Formula & Space group & Case & Functional & Result & experiment \\
\hline
rhombohedral MnPtF$_6$ & #148 & - & DFT-r2SCAN & density 5.69 g/cm³; energy above competing phases -10 meV/atom; cohesive energy 3.88 eV/atom & density = 5.64 g/cm³ (LiSbF6 type, powder) \\
rhombohedral ordered CdTe$_{0.8}$S$_{0.2}$ & #160 & - & Boltzmann equation in r2SCAN+rVV10 & share of the lattice thermal conductivity that is tunnelling between modes at 300 K by the Boltzmann equation in r2SCAN 3.57 %; ratio of the best direction's lattice thermal conductivity to the worst's at 300 K by the Boltzmann equation in r2SCAN 1.25; lattice thermal conductivity in its worst direction at 300 K by the Boltzmann equation in r2SCAN 2.62 W/(m K); mean width of the phonons, as a share of their frequency, at 300 K by the Boltzmann equation in r2SCAN 3.03 %; mean lattice thermal conductivity at 300 K by the Boltzmann equation in r2SCAN 3.05 W/(m K) & - \\
MnFeGa & P63/mmc & - & DFT-r2SCAN & formation energy -0.10 eV/atom & - \\
orthorhombic MoNi$_3$ & #59 & - & DFT-r2SCAN & phonon-limited resistivity at 300 K along the best direction in r2SCAN, with any correction for spin-orbit coupling 9.86 μΩ cm & - \\
orthorhombic Ni$_2$Ir & #71 & - & DFT-r2SCAN & formation energy 0.02 eV/atom & - \\
monoclinic CuNpTe$_2$ & #14 & (111)-oriented surface & DFT-r2SCAN & surface energy 0.41 J/m2 & - \\
tetragonal Nb$_8$V & #139 & (301)-oriented surface & DFT-r2SCAN & surface energy 2.19 J/m2 & - \\
LiRhAl3 & Cmcm & - & r2SCAN+rVV10, Reuss's bound at 300 K & Reuss bulk modulus at 300 K by r2SCAN 118.1 GPa & - \\